First-principles data

the Σ51 (772)[1-10] symmetric tilt grain boundary in bcc Ta by DFT-r2SCAN (remark: not checked against measurements; may depend on the cell's size) => work of separation to the crystal's plain, relaxed faces 4.26 J/m²
m-hafnium oxide, Si_Hf-Vac_Hf, charge -3, spin 1/2, about C1 symmetry, nucleus: Hf with 7 O at 2.02 to 2.26 Å, 3.65 Å from the atom with the most spin by DD-PBE0 on HSE06 geometries => net spin on the atom (in its Voronoi cell) 0.000 electrons